Calculated properties

We ran GGA-PBEsol on BaRhIrSi2 (space group I-4m2) and found that its mean atomic volume is 19.7 Å^3/atom. When CaAg2Ga (space group R-3m) is calculated with GGA-PBEsol, the heat of formation is -0.26 eV per atom. We ran HSE on LaAuCdSb2 (space group P3m1) and found that its calculated bandgap energy is 0.55 eV. We ran r²SCAN on Mg2BeHg3Te6 (space group P3m1) (remark: without LO-TO splitting) and found that its maximum zone-center phonon frequency (no LO-TO splitting) is 457 1/cm. We ran LDA (VWN) on W4S5Se3 (space group P3m1) (at 1.5 GPa) and found that its calculated direct band gap is 0.734 eV. We ran GGA-PBEsol on Sr2Ga2Si2PN5 (space group P1) and found that its directional harmonic mean hole mass ⟨1/mh*⟩⁻¹ is 1.100 m0, its isotropic shear modulus μ (Hill approximation) is 67.29 GPa, its polycrystalline Young's modulus (Hill) is 172.3 GPa, its Poisson's ratio νH in the Hill approximation is 0.281 and its speed of sound (longitudinal, polycrystalline) is 6.898 km/s. When ordered Mg1.5Hg0.5MnS3 (space group P3m1) is calculated with r²SCAN (remark: not the ground state), the calculated bandgap energy is 1.15 eV. We ran OFR2 on Ti2PdN (space group R3m) and found that its mean atomic volume is 12.5 Å^3/atom.